r²SCAN+rVV10 predicts that the reaction Ti* + 4 F* + 2 Hacac(g) → Ti vacancy + TiF2(acac)2(g) + 2 HF(g) at a top Ti atom (originally bonded to 4 O and 2 F) on fluorinated anatase TiO2(101), with 10.3 F per nm² (1.16 nm² cell) (remark: this method missed its lab check on which materials etch) has an overall reaction energy per atom removed of 3.50 eV.

ωB97M-V//r²SCAN+rVV10 predicts that the reaction Ga* + 3 F* + 2 PMe3(g) → Ga vacancy + GaF3(PMe3)2(g) at a top Ga atom (originally bonded to 5 F) on GaF3(01-12) (5-fold-coordinated site) (2.01 nm² surface cell) (remark: not checked against measurements) has an overall reaction energy per atom removed of 2.17 eV.

HSE06-D3(BJ)//r²SCAN+rVV10 gives the reaction Hf* + 4 F* + 2 CO(g) → Hf vacancy + HfF4(CO)2(g) at a top Hf atom (originally bonded to 6 F) on amorphous HfF4 (1.39 nm² cell) (remark: not checked against measurements; one site of one small amorphous model) an overall reaction energy per atom removed of 2.18 eV.

r²SCAN+rVV10 gives the reaction Al* + 3 F* + 2 CO(g) → Al vacancy + AlF3(CO)2(g) at a top Al atom (originally bonded to 3 O and 3 F) on fluorinated α-Al2O3(0001) with 15.3×10¹⁴ F/cm² (1.37 nm² surface cell) (remark: not checked against measurements) an overall reaction energy per atom removed of 3.69 eV.

rev-vdW-DF2//r²SCAN+rVV10 gives the etch reaction ZrF4(s) + 4 H2(g) → ZrH4(g) + 4 HF(g) of crystalline ZrF4 (C2/c) (remark: only r2SCAN+rVV10 has a lab check's verdict) an overall reaction energy per atom removed of 11.45 eV.

rev-vdW-DF2//r²SCAN+rVV10 predicts that the reaction Al* + 3 F* + 3 HBr(g) → Al vacancy + AlBr3(g) + 3 HF(g) at a top Al atom (originally bonded to 5 F) on amorphous AlF3 (1.39 nm² cell) (remark: r2SCAN+rVV10 missed its lab check on which materials etch; one site of one small amorphous model) has an overall reaction energy per atom removed of 4.42 eV.

HSE06-D3(BJ)//r²SCAN+rVV10 gives the reaction Co* + 2 Cl* + CH3CN(g) → Co vacancy + CoCl2(CH3CN)(g) at a top Co atom (originally bonded to 5 Cl) on CoCl2(10-14) facet (1.49 nm² surface cell) (remark: not checked against measurements) an overall reaction energy per atom removed of 2.10 eV.

rev-vdW-DF2//r²SCAN+rVV10 predicts that the reaction Sn* + 4 F* + SiH4(g) → Sn vacancy + SnHF3(g) + SiH3F(g) at a top Sn atom (originally bonded to 5 O and 1 F) on surface-fluorinated rutile-type SnO2(110) with an areal F density of 9.3 nm⁻² (1.29 nm² surface cell) (remark: r2SCAN+rVV10 missed its lab check on which materials etch; sensitive to the slab's thickness) has an overall reaction energy per atom removed of 3.66 eV.

r²SCAN+rVV10 gives the etch reaction NiCl2(s) + H(Me2amd)(g) → NiCl(Me2amd)(g) + HCl(g) (Me2amd = N,N'-dimethylacetamidinate) of crystalline NiCl2 (R-3m) an overall reaction energy per atom removed of 2.67 eV.

HSE06-D3(BJ)//r²SCAN+rVV10 gives the reaction Hf* + 4 Htfac(g) → Hf vacancy holding 4 H + Hf(tfac)4(g) (tfac = trifluoroacetylacetonate) at a top Hf atom (originally bonded to 6 O) on unmodified (-111) face of monoclinic-phase HfO2 (1.31 nm² surface cell) (remark: r2SCAN+rVV10 missed its lab check on which materials etch) an overall reaction energy per atom removed of -2.31 eV.

HSE06-D3(BJ)//r²SCAN+rVV10 predicts that the reaction Hf* + 4 Cl* + 2 C2H6(g) → Hf vacancy + HfCl2(C2H5)2(g) + 2 HCl(g) at a top Hf atom (originally bonded to 4 O and 3 Cl) on Cl-terminated m-HfO2(-111) (9.2 Cl nm⁻²) (1.31 nm² surface cell) (remark: r2SCAN+rVV10 missed its lab check on which materials etch; includes the strain of a crowded layer; may include a rearrangement of the surface) has an overall reaction energy per atom removed of 6.21 eV.

HSE06-D3(BJ)//r²SCAN+rVV10 gives the reaction Zr* + 4 F* + PMe3(g) → Zr vacancy + ZrF4(PMe3)(g) at a top Zr atom (originally bonded to 6 F) on (100) face of β-ZrF4 (1.54 nm² surface cell) (remark: not checked against measurements) an overall reaction energy per atom removed of 2.19 eV.

r²SCAN+rVV10 gives the etch reaction InF3(s) + 3 CH3OH(g) → In(OCH3)3(g) + 3 HF(g) of crystalline InF3 (R-3c) an overall reaction energy per atom removed of 4.73 eV.

RPBE//r²SCAN+rVV10 gives the reaction Y* + 3 F* + 2 HCl(g) → Y vacancy + YFCl2(g) + 2 HF(g) at a top Y atom (originally bonded to 3 O and 3 F) on fluorinated bixbyite Y2O3(111), with 3.1 F per nm² (1.94 nm² cell) (remark: r2SCAN+rVV10 missed its lab check on which materials etch) an overall reaction energy per atom removed of 6.24 eV.

r²SCAN+rVV10 predicts that the reaction Mg* + 2 Cl* + THF(g) → Mg vacancy + MgCl2(THF)(g) at a top Mg atom (originally bonded to 5 Cl) on MgCl2(10-14) facet (1.56 nm² surface cell) (remark: not checked against measurements) has an overall reaction energy per atom removed of 2.03 eV.

HSE06-D3(BJ)//r²SCAN+rVV10 gives the etch reaction SnF4(s) + 3 CH3SH(g) → SnF(SCH3)3(g) + 3 HF(g) of crystalline SnF4 (I4/mmm) (remark: only r2SCAN+rVV10 has a lab check's verdict) an overall reaction energy per atom removed of 0.82 eV.

RPBE//r²SCAN+rVV10 predicts that the etch reaction LaF3(s) + 3 HI(g) → LaI3(g) + 3 HF(g) of crystalline LaF3 (P-3c1) (remark: only r2SCAN+rVV10 has a lab check's verdict) has an overall reaction energy per atom removed of 2.86 eV.

RPBE//r²SCAN+rVV10 predicts that the reaction Co* + 2 HCl(g) + TMEDA(g) → CoCl2(TMEDA)(g) + H2(g) (TMEDA = tetramethylethylenediamine) at the added Co atom (originally bonded to 3 Co) on adatom on Co(0001) (1.31 nm² surface cell) (remark: not checked against measurements) has an overall reaction energy per atom removed of -1.35 eV.

ωB97M-V//r²SCAN+rVV10 predicts that the reaction Ga* + 3 F* + CH3COOH(g) → Ga vacancy + GaF2(CH3COO)(g) + HF(g) at a top Ga atom (originally bonded to 3 F and 2 O) on fluorinated β-Ga2O3(010), with 11.6 F per nm² (1.37 nm² cell) (remark: r2SCAN+rVV10 missed its lab check on which materials etch; the surface is metastable, as it has a lower form) has an overall reaction energy per atom removed of 4.35 eV.

rev-vdW-DF2//r²SCAN+rVV10 gives the reaction Rh* + Hhfac(g) → Rh(hfac)(g) + 0.5 H2(g) at the added Rh atom (originally bonded to 3 Rh) on adatom on Rh(111) (1.55 nm² surface cell) (remark: not checked against measurements; a structure isn't fully relaxed; another spin state is close in energy; its electronic state is in doubt; r2SCAN+rVV10's magnetism here may be an artefact) an overall reaction energy per atom removed of 2.23 eV.

RPBE//r²SCAN+rVV10 gives the reaction Zn* + 2 Hacnac(g) → Zn vacancy holding 2 H + Zn(acnac)2(g) (acnac = 4-iminopent-2-en-2-olate) at a top Zn atom (originally bonded to 3 O) on bare wz-ZnO(10-10) (1.34 nm² surface cell) (remark: r2SCAN+rVV10 missed its lab check on which materials etch) an overall reaction energy per atom removed of -0.76 eV.

RPBE//r²SCAN+rVV10 predicts that the reaction Hf* + 4 F* + SiBr4(g) → Hf vacancy + HfF3Br(g) + SiFBr3(g) at a top Hf atom (originally bonded to 6 F) on glassy HfOF2 (1.39 nm² surface cell) (remark: r2SCAN+rVV10 missed its lab check on which materials etch; one site of one small amorphous model) has an overall reaction energy per atom removed of 0.52 eV.

HSE06-D3(BJ)//r²SCAN+rVV10 gives the etch reaction LaCl3(s) + NH3(g) → LaCl3(NH3)(g) of bulk LaCl3 (P63/m) (remark: only r2SCAN+rVV10 has a lab check's verdict) an overall reaction energy per atom removed of 2.39 eV.

RPBE//r²SCAN+rVV10 gives the reaction Zn* + 2 F* + HI(g) → Zn vacancy + ZnFI(g) + HF(g) at a top Zn atom (originally bonded to 5 F) on ZnF2(110) facet (1.65 nm² surface cell) (remark: r2SCAN+rVV10 missed its lab check on which materials etch) an overall reaction energy per atom removed of 0.93 eV.